## surface step Ti(NH2)F4* + H* → Ti(NH2)F3* + HF* on the N/Ti-terminated (100) face of TiN
rev-vdW-DF2 results
remark: a reactant or product has no intact minimum
Ti-F bond length in the transition state (breaking bond): 3.60 angstrom
d_TS(F-H), forming bond: 0.98 angstrom
transition-state imaginary-mode wavenumber with immobile slab atoms, sign dropped: 70 cm-1
net atomic Bader charges summed over the adsorbate in the transition state: -0.62 e
zero-point energy contribution to the forward activation barrier: 0.09 eV

## cubic yttrium oxide (Ia-3, No. 206), V_Y–Si_Y complex, charge -2, C1 symmetry, local vibrational mode: the 4th highest of 4, mainly a stretch of O-Si
DFT (r2SCAN) results
remark: its lab check passed, but had no case like this
²⁸Si→³⁰Si isotope shift of the harmonic frequency for the defect's Si atom: -4.8 cm-1
change in harmonic vibrational frequency on ¹⁸O labelling of one ¹⁶O lying 1.69 Å from the Si of the defect: -21.4 cm-1

## SiF2 adsorption on Si-terminated MnP-type RhSi(011), axes ordered b < a < c
RPBE//rev-vdW-DF2 results
remark: the same calculation in rev-vdW-DF2 missed its lab check
adsorption energy ΔE_ads (exothermic negative): -1.94 eV
E_form (ref. HF(g), SiH4(g), H2(g)): -2.82 eV

## gas-phase ligand exchange via proton transfer TiCl4 + (CH3)3CNH2 → Ti((CH3)3CNH)Cl3 + HCl
transition-state theory with Eckart tunneling on PBE0-D3(BJ)//ωB97X-D3(BJ) results
remark: the same calculation in ωB97M-V missed its lab check on rates
log10 of the high-pressure-limit rate constant (cm³ molecule⁻¹ s⁻¹) at 100 °C: -20.9
log10 of the high-pressure-limit rate constant (cm³ molecule⁻¹ s⁻¹) at 200 °C: -19.6
log10 of the high-pressure-limit rate constant (cm³ molecule⁻¹ s⁻¹) at 300 °C: -18.7
log10 of the high-pressure-limit rate constant (cm³ molecule⁻¹ s⁻¹) at 400 °C: -18.1

## gas-phase dissociative electron attachment e⁻ + ZrCpBr → ZrBr + Cp⁻
B2GP-PLYP-D3(BJ)//ωB97X-D3(BJ) results
remark: not checked against measurements; a ground state's spin is unsure
thermochemical reaction threshold ΔE(0 K): 3.38 eV

## CCHCHC adsorbed on the TiSi2 (131) facet terminated by silicon and titanium (C54 structure, a axis shortest, c axis longest)
rev-vdW-DF2 results
Bader net charge Q_ads: -2.90 e
ΔΦ (after minus before adsorption) at one adsorbate per 1.11 nm²: -0.07 eV
harmonic ν_max of the adsorbate: 3022 cm-1

## β-silicon nitride, H_i–P_Si complex, charge -1, spin 1/2, about C1 symmetry, nucleus: Si with 4 N at 1.74 to 1.75 Å, 3.0 Å from the atom with the most spin
hybrid DFT (HSE06) results
remark: this charge is never the stable one; the isotropic part lacks core polarization
weakest principal silicon-29 hyperfine coupling: -31.4 MHz
middle principal silicon-29 HFC value by magnitude: -31.8 MHz
largest-magnitude principal value of the ²⁹Si hyperfine tensor: -36.6 MHz

## low-density amorphous InGaZnO4 (5.53 g/cm³), In atom (neighbours O at 2.08, 2.13 and 2.26 Å; H at 1.69 Å; nearest metal Ga at 3.37 Å; 1.69 Å from the defect) at an O vacancy holding one H (charge -1; as H on metal; the missing O was bonded to 2 In and 1 Zn; nearest metals Zn at 1.7 Å, In at 1.7 Å, In at 2.3 Å, Zn at 3.2 Å and In at 3.3 Å)
LAK ΔSCF on r2SCAN geometries results
remark: not checked against measurements; a learned potential made the glass; metals trap two of the electrons, and in HSE06 such forms are almost never as stable as charge +1; without the cell's charged background, about 0.2 eV higher per unit of positive charge
E_B(In 3d) − ⟨E_B(In 3d, defect-free film)⟩: -0.05 eV